Simulation summary

With hybrid DFT (HSE06), we obtain for scheelite-type zirconium silicate (+0.8% biaxial strain in the (001) plane) a wavenumber of the lowest-lying optical phonon at the Brillouin zone centre (negative if imaginary) of 200.6 cm⁻¹.

Calculations on InZn$_{2}$ (C2/m, #12) with hybrid DFT (HSE06) yield a wavenumber of the lowest-lying optical phonon at the Brillouin zone centre (negative if imaginary) of 37.99 cm⁻¹.

With SOGGA, we obtain for Hg4ZnSe2Te3 (Imm2) a wavenumber of the lowest-lying optical phonon at the Brillouin zone centre (negative if imaginary) of 13.80 cm⁻¹.

Calculations on LaPd$_{2}$Sn (R$\bar{3}$m, #166) with DFT-PBEsol yield a wavenumber of the lowest-lying optical phonon at the Brillouin zone centre (negative if imaginary) of 56.11 cm⁻¹.

Calculations on CuHg$_{2}$AlS$_{4}$ (I$\bar{4}$, #82) with PET-OMAD-S (machine-learned potential) yield a wavenumber of the lowest-lying optical phonon at the Brillouin zone centre (negative if imaginary) of 36.26 cm⁻¹.

Calculations on TiRu$_{2}$NiAl$_{2}$ (Cmmm, #65) (on the lattice of TiRu2RhAl2) with hybrid DFT (HSE06) yield a wavenumber of the lowest-lying optical phonon at the Brillouin zone centre (negative if imaginary) of 162.6 cm⁻¹.

With DFT (r2SCAN), we obtain for SrMgZnGa$_{2}$ (I$\bar{4}$m2, #119) a wavenumber of the lowest-lying optical phonon at the Brillouin zone centre (negative if imaginary) of 95.13 cm⁻¹.

Calculations on K4InI3Br2 (C2/m) (+1% uniaxial strain along [010]) with DFT-PBEsol yield a wavenumber of the lowest-lying optical phonon at the Brillouin zone centre (negative if imaginary) of 19.28 cm⁻¹, an orientationally averaged electronic relative permittivity ε$_{r}$,∞ of 3.519 and a polarization-averaged long-wavelength refractive index of 1.876.